Simulation summary

## Ca2CuIn3 (space group No. 8)
r2SCAN meta-GGA results
free-carrier plasma energy without interband screening: 4.00 eV
minimum unscreened plasma energy over polarizations: 3.48 eV
lowest-energy plasmon: 11.49 eV
localised surface plasmon Q factor (−ε_1/ε_2) for 633 nm light: 0.20
opaque-surface solar absorptance α_sol: 40 %
VLT (10 nm film): 22 %

## SrMg2Zn (space group No. 129)
r2SCAN meta-GGA results
volume per atom: 27.0 Å³/atom

## K5TcO4Cl2 (space group No. 38)
HSE06 hybrid DFT results
calculated direct band gap: 2.79 eV

## LiCu3MnS4 (space group No. 215)
r2SCAN meta-GGA results
electric field gradient (EFG) V_zz at lithium nuclei: 0.00 ×10²¹ V/m²
electric field gradient (EFG) V_zz at copper nuclei: -2.09 ×10²¹ V/m²
EFG asymmetry parameter η at the Cu site: 0.00
unsigned quadrupole coupling constant (QCC) of Cu: 11.1 MHz
frequency of the uppermost Cu NQR line: 5.56 MHz
electric field gradient (EFG) V_zz at manganese nuclei: 0.00 ×10²¹ V/m²

## K3TmBi2S6 (space group No. 12)
r2SCAN+rVV10 results
remark: 4f levels left out
hull distance: 0.0 meV/atom
D_calc: 4.76 g/cm³
formation energy per atom including spin-orbit coupling: -1.321 eV atom⁻¹

## POBr3 (space group No. 62)
r2SCAN+rVV10 results
electric field gradient (EFG) V_zz at phosphorus nuclei: -6.49 ×10²¹ V/m²
EFG asymmetry parameter η at the P site: 0.04
electric field gradient (EFG) V_zz at oxygen nuclei: 7.47 ×10²¹ V/m²
EFG asymmetry parameter η at the O site: 0.07
unsigned quadrupole coupling constant (QCC) of O: 4.63 MHz
frequency of the uppermost O NQR line: 1.39 MHz

## AlICl6 (space group No. 4)
r2SCAN+rVV10 results
electron mass 2° off the c-axis: 3.8 mₑ
effective electron mass in the b direction: 13 mₑ
electron mass in a direction 2° away from the perpendicular to the b–c plane: 28 mₑ

## CuNi2Co3S8 (space group No. 160)
HSE06 hybrid DFT results
calculated bandgap: 0.00 eV